Calculations on interstitial titanium in orthorhombic Si2CN4 in Aea2 with DFT-r2SCAN yield a distance from the Ti atom to its nearest neighbour, N (charge +3) of 2.11 Å, a distance from the Ti atom to its nearest neighbour, N (charge +2) of 2.20 Å, a distance from the Ti atom to its nearest neighbour, N (charge +1) of 2.04 Å, a distance from the Ti atom to its nearest neighbour, C (charge 0) of 2.06 Å, a distance from the Ti atom to its nearest neighbour, N (charge -1) of 2.10 Å and a distance from the Ti atom to its nearest neighbour, C (charge -2) of 2.06 Å.
With HSE06 on r²SCAN geometries, we obtain for an O atom (bonded to 3 Ga; 3.88 Å from the defect) at an O vacancy (charge +2; the missing O was bonded to 3 Ga; nearest metals Ga at 2.3 Å, Ga at 2.3 Å, Ga at 2.9 Å, Ga at 3.0 Å and Zn at 3.3 Å) in non-crystalline Ga-Zn oxide of metal composition Ga:Zn = 5:1 (remark: such values missed their lab check; a learned potential made the glass; includes a lasting rearrangement of the glass) a quadrupole coupling C_Q of ¹⁷O of 4.76 MHz.